DFT results

With B3LYP-D4/C-PCM with 12 explicit outer waters, we obtain for the [Zn(C6H15NO3)(H2O)2]²⁺ complex in water (octahedral, singlet, ligand bound by 3 alcohol OH and 1 amine N, protonated at coordinated alcohol O ×3; ligand, in any protonation state: triethanolamine) a mean Zn–N_amine distance of 2.145 Å, a ⟨r(Zn–OH_alcohol)⟩ of 2.188 Å, an average Zn–O distance to the coordinated water molecules of 2.085 Å, a number of hydrogen bonds donated to outer-sphere water molecules of 6 and a total number of HBs accepted from the outer solvating waters of 4.